Within r2SCAN+rVV10, Ga3AsS3 in Pmn21 is found to have a net magnetic moment of 0.00 μB per atom.
Within rev-vdW-DF2, In4Se3Te2 in P-3m1 is found to have a volume of 27.7 Å³ per atom.
A (001) slab of BiNb3O9 in Pc was studied in r²SCAN, where its surface energy equals 0.89 J/m².
Within r²SCAN, HgCd2ZnSe4 in I-42m is found to have a formation energy of -0.65 eV per atom.
Within Eliashberg theory (on r2SCAN's linear response, with PBEsol's spin-orbit correction), HfTiN2 in Fd-3m is found to have a Sommerfeld coefficient γ in r2SCAN, with any correction for spin-orbit coupling of 6.77 mJ/(mol K²), a superconducting temperature by anisotropic Eliashberg theory in r2SCAN, with any correction for spin-orbit coupling of 12.9 K, an electron-phonon coupling λ of 0.84, a superconducting temperature by isotropic Eliashberg theory of 12.2 K, a spread of the superconducting gap over the Fermi surface in r2SCAN, with any correction for spin-orbit coupling of 42 % and a London penetration depth without defects in r2SCAN, with any correction for spin-orbit coupling of 41 nm.
Within HSE06, aluminum oxide in Cmc2_1 is found to have a net magnetic moment of 0.00 μB per atom.
Within HSE06, Cs2HfLi2O4 in P4_2/mcm is found to have a volume of 19.3 Å³ per atom.
BaO6PbTi2 in P6_3mc was studied in r2SCANh, where its calculated least direct gap equals 3.69 eV, its calculated band gap with spin-orbit coupling equals 3.43 eV, its density equals 6.83 g/cm³ and its energy above competing phases equals 27 meV/atom.
Within r²SCAN, Ir3Ni2O12Ta in Cmmm is found to have a formation energy of -1.36 eV per atom.
V4SiC2 in Cmcm was studied in r²SCAN, where its net magnetic moment equals 0.00 μB per atom.
Within r2SCAN+rVV10, Cl8S3SeSn2Zn4 in P2/c is found to have a volume of 24.8 Å³ per atom.
Within r2SCAN+U, titanium monoxide in I4/mmm is found to have a density of 5.00 g/cm³ and an energy above competing phases of 118 meV/atom. When TiO (NaCl type, Fm-3m) is measured, the density is 4.93 g/cm³ (vacancies on both sublattices).